Simulation summary

Calculations on Ga2NiO4 in Imma, #74 with PBEsol+DMFT (remark: not the ground state) yield a highest long-lived on-site d-electron moment in the paramagnetic (PM) phase of 1.867 μB and a largest instantaneous d-shell magnetic moment of 1.902 μB. Calculations on a (100) thin film of AlInSrTe4 (slab thickness of about 12 Å, indexed in the ordered cell, Te atoms nearest the surface replaced with S) with DFT (PBEsol) yield an electron affinity (EA) of 4.2 eV. Calculations on a S dopant on an O site (site 3 of 3) in La4Ba3O9 in R3, #146 (on 1 of 18 sublattice sites) with r2SCAN meta-GGA yield a substitutional energy of 1.6 eV. With r2SCAN meta-GGA, we obtain for a Ta dopant on a vanadium site (9-fold site) in V3SrO7 in Pmmn, #59 (on 1 of 12 sublattice sites) a net spin magnetisation per cell of 12 μB and a largest atomic spin magnetic moment of 0.861 μB.